Formula & Space group & System & Method & Remark & Substitutional energy [eV] \\
\hline
V3Mo3Si2 & R32 & Al substituting for Si, 1 in 8 & LDA & doubtful: it includes the strain energy of another functional's geometry & 0.94 \\
ordered Hg0.5Zn0.5Se & I-42d, tetragonal & substitutional Bi on the Hg site (Bi_Hg), site fraction 1/10 & optB88-vdW & doubtful: it includes the strain energy of another functional's geometry & 0.72 \\
Ru5Rh7 & P2/m, monoclinic & substitutional Ni on the Rh site (Ni_Rh) (next to 5 Rh and 7 Ru), site fraction 1/14 & r2SCAN & - & 0.31 \\
Ta2Fe3Ni & R-3m, rhombohedral & substitutional Mo on the Ta site (Mo_Ta), site fraction 1/8 & r2SCAN & doubtful: it includes the strain energy of another functional's geometry & 0.72 \\
rock-salt InAs & Fm-3m & Ge substituting for As, 1 in 16 & HSE06 & - & 0.81 \\
Sc5AlN6 & P-3m1, trigonal & substitutional Hf on the Sc site (Hf_Sc) (site 3 of 3), site fraction 1/20 & vdW-DF3-opt1 & doubtful: it includes the strain energy of another functional's geometry & -0.59 \\
double perovskite Ba2CoReO6 & - & substitutional Cd on the Co site (Cd_Co), site fraction 1/4 & r²SCAN+rVV10 & not the ground state & 0.47 \\
CaMn2I6 & P-31m, trigonal & substitutional S on the I site (S_I), site fraction 1/18 & vdW-DF-C09 & doubtful: it includes the strain energy of another functional's geometry & 0.96 \\